First-principles data

formula, space group, system, theory, remark, result, measured
Sc2Hf3Zr3N8, Fmmm, -, HSE06, doubtful: it includes the strain energy of another functional's geometry, energy of formation -1.98 eV/atom, -
Ag₄In(10-11) surface, "R-3m, No. 166", 10.3 Å film, LDA, doubtful: it includes the strain energy of another functional's geometry, surface energy 0.84 J/m2, -
ordered IrIn₀.₂Ga₀.₈, "P4/mmm, No. 123", -, SevenNet-0 (machine-learned potential), -, elastic constant C44 25.15 GPa; Poisson's ratio (Hill average) 0.448; longitudinal speed of sound in a polycrystal 3.869 km/s; transverse speed of sound in a polycrystal 1.189 km/s; elastic Debye temperature 163.4 K, -
FeAl₃Si₂, "Pbcn, No. 60", -, r²SCAN+rVV10, -, density of states within about 0.4 eV of the Fermi level 0.245 states/eV per atom, -
Fe₃Pt₅CoNi, "Pm, No. 6", -, r2SCAN, -, volume 13.7 Å³/atom, -
Ta₄Cr₃, "Cmmm, No. 65", "W replacing Ta (W_Ta) (15-fold site), 1 in 16", PET-OMAD-S (machine-learned potential), -, substitution energy 0.32 eV, -
La₂Au₂Al, "P4/mbm, No. 127", "neutral vacant La site (Vac_La), 30-atom cell", r2SCAN, -, mean outward shift of the defect site's first shell of neighbours -0.408 Å; largest shift of a host atom 1.007 Å, -
DyPtSb, "F-43m, No. 216", -, PBEsol+SOC, -, net moment 1.59 μB/atom, -
In₄GaAs₄Sb(010) surface, "Cm, No. 8", 6.5 Å film, r²SCAN+D3(BJ)-ATM, -, ionization energy 5.05 eV, -
AuIn₈(100) surface, "I4/mmm, No. 139", 9.8 Å film, r2SCAN, "doubtful: the cells may differ in a second way, such as a distortion that only some of them made, so their differences needn't come from the stated change", surface energy 0.34 J/m2, -
ZrTiMoCu, "F-43m, No. 216", "Hf replacing Ti (Hf_Ti), 1 in 8", r²SCAN+rVV10, -, density of states within about 0.4 eV of the Fermi level 0.726 states/eV per atom, -
FeSeS(001) surface, "P2₁3, No. 198", 11.0 Å film, LDA, -, ionization energy 5.11 eV, -
IrNiCuAl(110) surface, "F-43m, No. 216", 6.2 Å film, HSE06, -, density of states within about 0.2 eV of the Fermi level 0.484 states/eV per atom, -
Pb₃SnS₄, "C2/m, No. 12", -, r2SCAN, -, shortest distance between two atoms 2.926 Å, -
ScTi₅Zn₇, "R3m, No. 160", -, r2SCAN, doubtful, volume 15.7 Å³/atom, -
La₅CoAu₂(100) surface, "Pbam, No. 55", 13.5 Å film, PBEsol, -, surface energy 0.76 J/m2, -
Hf₃SiN, -, "thin (110)-oriented layer, about 10 Å thick (on the ordered crystal's own axes), with Ti for the outermost Hf", vdW-DF2, -, density of states within about 0.2 eV of the Fermi level 0.729 states/eV per atom; largest spin moment on one atom 0.005 μB, -
Rb₂TcBr₂I₄(001) surface, "C2/m, No. 12", 6.3 Å film, CHGNet 0.3.0 (machine-learned potential), doubtful: a label or description may not fit the structure that was computed, surface energy 0.02 J/m2, -
FePt₁₂In₃, "P4/mmm, No. 123", "neutral antisite In on the Pt sublattice (In_Pt) (site 5 of 5), 32-atom cell", r2SCAN, -, mean outward shift of the defect site's first shell of neighbours 0.035 Å; largest shift of a host atom 0.180 Å, -
Ca₃Sc₂HfAs₆(010) surface, "C2/m, No. 12", 11.8 Å film, optPBE-vdW, -, electron affinity 3.84 eV, -
scheelite calcium wolframate, -, "Rh replacing W (Rh_W), 12.5% Rh", PBEsol+DMFT, -, largest lasting moment of a d shell in the paramagnet 0.556 μB; largest instantaneous moment of a d shell 1.528 μB, -
SrCuRhSb₂(100) surface, "P4/nmm, No. 129", 6.8 Å film, r2SCAN, -, density of states within about 0.2 eV of the Fermi level 0.519 states/eV per atom, -
NbFe₂In, "Fm-3m, No. 225", "neutral antisite In on the Nb sublattice (In_Nb), 32-atom cell, from the pure elements", r2SCAN, doubtful: it includes the strain energy of another functional's geometry, defect formation energy 2.17 eV, -
RbTlIn₂I₂Cl₂, "P2/m, No. 10", -, HSE06, -, energy of formation -1.00 eV/atom, -
WPtCu(100) surface, "P4/nmm, No. 129", 6.9 Å film, LDA, doubtful: it includes the strain energy of another functional's geometry, surface energy 2.93 J/m2, -
wolframite-type magnesium wolframate, "P2/c, No. 13", -, r²SCAN+D3(BJ), -, calculated widest gap near the Fermi level 3.799 eV; calculated gap between filled and empty levels 3.799 eV, "band gap 4.06 eV (wolframite, direct, optical absorption)"
In₄Ga₃As₇, "Cm, No. 8", "Pb replacing In (Pb_In) (site 3 of 4), 1 in 12", LDA, -, calculated gap between filled and empty levels 0.000 eV, -
YbPdCu₄, "F-43m, No. 216", "Ni replacing Cu (Ni_Cu), 1 in 16", r2SCAN, -, lattice constant a 6.976 Å; mean distance from the doped site to its 6 nearest neighbours 2.455 Å; change in volume per atom -0.595 %, -
SrMnBi₂, "C2, No. 5", "neutral vacant Mn site (Vac_Mn) (site 2 of 2), 32-atom cell, from the pure elements", r2SCAN, doubtful: it includes the strain energy of another functional's geometry, defect formation energy 0.81 eV, -
TiTaNi₂Si₂, "Amm2, No. 38", "neutral vacant Ti site (Vac_Ti), 24-atom cell", r2SCAN, -, mean outward shift of the defect site's first shell of neighbours -0.061 Å; largest shift of a host atom 0.264 Å, -
AuCu4, Immm, -, PET-OMat-S (machine-learned potential), -, lowest optical phonon at the zone centre (negative if imaginary) 83.71 cm⁻¹, -
TaW(311) surface, "Fd-3m, No. 227", 5.8 Å film, HISS, -, calculated band gap 0.00 eV, -